[DFT (LDA)] HfSi3O8 (P2), -0.75% biaxial strain in the (001) plane (remark: doubtful): orientationally averaged effective hole mass (harmonic average) = 1.944 m_e